At the binary-encounter-Bethe (BEB) theory on Hartree-Fock orbitals with an ωB97M-V threshold level, gaseous TeBr4 (name: tellurium tetrabromide) (remark: not checked against measurements) shows a Maxwellian-averaged ionization rate coefficient at an electron temperature of 2 eV of 6.2e-16 m³/s, a Maxwellian-averaged ionization rate coefficient at an electron temperature of 3 eV of 5.2e-15 m³/s, a Maxwellian-averaged ionization rate coefficient at an electron temperature of 5 eV of 3.3e-14 m³/s and a Maxwellian-averaged ionization rate coefficient at an electron temperature of 10 eV of 1.6e-13 m³/s.

According to binary-encounter-Bethe (BEB) theory on Hartree-Fock orbitals with an ωB97M-V threshold, gaseous WClBr4 (name: tetrabromochlorotungsten) (remark: not checked against measurements; its ionization threshold is unsure; Hartree-Fock's electronic state may differ from DFT's) has a Maxwellian-averaged ionization rate coefficient at an electron temperature of 2 eV of 6.9e-16 m³/s, a Maxwellian-averaged ionization rate coefficient at an electron temperature of 3 eV of 5.4e-15 m³/s, a Maxwellian-averaged ionization rate coefficient at an electron temperature of 5 eV of 3.4e-14 m³/s and a Maxwellian-averaged ionization rate coefficient at an electron temperature of 10 eV of 1.7e-13 m³/s.

At the binary-encounter-Bethe (BEB) theory on Hartree-Fock orbitals with an ωB97M-V threshold level, gaseous SiPhF3 (name: trifluoro(phenyl)silane) (remark: not checked against measurements) shows a Maxwellian-averaged ionization rate coefficient at an electron temperature of 2 eV of 3.1e-16 m³/s, a Maxwellian-averaged ionization rate coefficient at an electron temperature of 3 eV of 2.5e-15 m³/s, a Maxwellian-averaged ionization rate coefficient at an electron temperature of 5 eV of 1.6e-14 m³/s and a Maxwellian-averaged ionization rate coefficient at an electron temperature of 10 eV of 9.3e-14 m³/s.

At the binary-encounter-Bethe (BEB) theory on Hartree-Fock orbitals with an ωB97M-V threshold level, gaseous Se(SiMe3) (name: (trimethylsilyl)selenium) (remark: not checked against measurements) shows a Maxwellian-averaged ionization rate coefficient at an electron temperature of 2 eV of 5.2e-16 m³/s, a Maxwellian-averaged ionization rate coefficient at an electron temperature of 3 eV of 3.9e-15 m³/s, a Maxwellian-averaged ionization rate coefficient at an electron temperature of 5 eV of 2.4e-14 m³/s and a Maxwellian-averaged ionization rate coefficient at an electron temperature of 10 eV of 1.2e-13 m³/s.

According to binary-encounter-Bethe (BEB) theory on Hartree-Fock orbitals with an ωB97M-V threshold, gaseous GaMe2(O2CH) (name: (formato)dimethylgallium) (remark: not checked against measurements) has a Maxwellian-averaged ionization rate coefficient at an electron temperature of 2 eV of 1.7e-16 m³/s, a Maxwellian-averaged ionization rate coefficient at an electron temperature of 3 eV of 1.6e-15 m³/s, a Maxwellian-averaged ionization rate coefficient at an electron temperature of 5 eV of 1.3e-14 m³/s and a Maxwellian-averaged ionization rate coefficient at an electron temperature of 10 eV of 7.5e-14 m³/s.

According to binary-encounter-Bethe (BEB) theory on Hartree-Fock orbitals with an ωB97M-V threshold, gaseous Rh(CO)(NH3) (name: ammine(carbonyl)rhodium) (remark: not checked against measurements; Hartree-Fock's electronic state may differ from DFT's) has a Maxwellian-averaged ionization rate coefficient at an electron temperature of 2 eV of 8.2e-16 m³/s, a Maxwellian-averaged ionization rate coefficient at an electron temperature of 3 eV of 4.4e-15 m³/s, a Maxwellian-averaged ionization rate coefficient at an electron temperature of 5 eV of 2.1e-14 m³/s and a Maxwellian-averaged ionization rate coefficient at an electron temperature of 10 eV of 8.9e-14 m³/s.

At the binary-encounter-Bethe (BEB) theory on Hartree-Fock orbitals with an ωB97M-V threshold level, gaseous Ga(O)H (name: hydridooxogallium) (remark: not checked against measurements) shows a Maxwellian-averaged ionization rate coefficient at an electron temperature of 2 eV of 1.9e-16 m³/s, a Maxwellian-averaged ionization rate coefficient at an electron temperature of 3 eV of 1.4e-15 m³/s, a Maxwellian-averaged ionization rate coefficient at an electron temperature of 5 eV of 8.3e-15 m³/s and a Maxwellian-averaged ionization rate coefficient at an electron temperature of 10 eV of 3.9e-14 m³/s.

According to binary-encounter-Bethe (BEB) theory on Hartree-Fock orbitals with an ωB97M-V threshold, gaseous CuI (name: copper monoiodide) (remark: not checked against measurements; its ionization threshold is unsure; Hartree-Fock's electronic state may differ from DFT's) has a Maxwellian-averaged ionization rate coefficient at an electron temperature of 2 eV of 8.3e-16 m³/s, a Maxwellian-averaged ionization rate coefficient at an electron temperature of 3 eV of 4.9e-15 m³/s, a Maxwellian-averaged ionization rate coefficient at an electron temperature of 5 eV of 2.3e-14 m³/s and a Maxwellian-averaged ionization rate coefficient at an electron temperature of 10 eV of 8.9e-14 m³/s.

According to binary-encounter-Bethe (BEB) theory on Hartree-Fock orbitals with an ωB97M-V threshold, gaseous SeCl(NCO) (name: chloro(isocyanato)selenium) (remark: not checked against measurements) has a Maxwellian-averaged ionization rate coefficient at an electron temperature of 2 eV of 2.8e-16 m³/s, a Maxwellian-averaged ionization rate coefficient at an electron temperature of 3 eV of 2.1e-15 m³/s, a Maxwellian-averaged ionization rate coefficient at an electron temperature of 5 eV of 1.3e-14 m³/s and a Maxwellian-averaged ionization rate coefficient at an electron temperature of 10 eV of 6.9e-14 m³/s.

At the binary-encounter-Bethe (BEB) theory on Hartree-Fock orbitals with an ωB97M-V threshold level, gaseous Ta(NEt)Cl3 (name: trichloro(ethylimido)tantalum) (remark: not checked against measurements; Hartree-Fock's electronic state may differ from DFT's) shows a Maxwellian-averaged ionization rate coefficient at an electron temperature of 2 eV of 3.7e-16 m³/s, a Maxwellian-averaged ionization rate coefficient at an electron temperature of 3 eV of 3.3e-15 m³/s, a Maxwellian-averaged ionization rate coefficient at an electron temperature of 5 eV of 2.4e-14 m³/s and a Maxwellian-averaged ionization rate coefficient at an electron temperature of 10 eV of 1.3e-13 m³/s.

At the binary-encounter-Bethe (BEB) theory on Hartree-Fock orbitals with an ωB97M-V threshold level, gaseous CoCp(C2H4)2 (name: (cyclopentadienyl)bis(ethylene)cobalt) (remark: not checked against measurements; Hartree-Fock's electronic state may differ from DFT's) shows a Maxwellian-averaged ionization rate coefficient at an electron temperature of 2 eV of 1.1e-15 m³/s, a Maxwellian-averaged ionization rate coefficient at an electron temperature of 3 eV of 6.4e-15 m³/s, a Maxwellian-averaged ionization rate coefficient at an electron temperature of 5 eV of 3.4e-14 m³/s and a Maxwellian-averaged ionization rate coefficient at an electron temperature of 10 eV of 1.6e-13 m³/s.

At the binary-encounter-Bethe (BEB) theory on Hartree-Fock orbitals with an ωB97M-V threshold level, gaseous Mg(NH2)(NEtMe) (name: amido(ethylmethylamido)magnesium) (remark: not checked against measurements) shows a Maxwellian-averaged ionization rate coefficient at an electron temperature of 2 eV of 8.6e-16 m³/s, a Maxwellian-averaged ionization rate coefficient at an electron temperature of 3 eV of 4.9e-15 m³/s, a Maxwellian-averaged ionization rate coefficient at an electron temperature of 5 eV of 2.6e-14 m³/s and a Maxwellian-averaged ionization rate coefficient at an electron temperature of 10 eV of 1.2e-13 m³/s.